{"formula": "Ta3NbO10", "sg": "Pmm2", "case": "+4.5% uniaxial strain along [001]", "xc": "HSE06@PBE", "calculated band gap [eV]": 3.86}
{"formula": "ordered TiS0.25Se0.25Te1.5", "case": "two-dimensional crystal", "xc": "r2SCAN+D3(BJ)", "calculated band gap [eV]": 0.00}
{"formula": "ordered GeS0.5Se0.25Te0.25", "sg": "Pm", "xc": "LDA", "calculated band gap [eV]": 0.23}
{"formula": "NbCl4", "sg": "C2/m", "xc": "optB88-vdW", "calculated band gap [eV]": 0.96}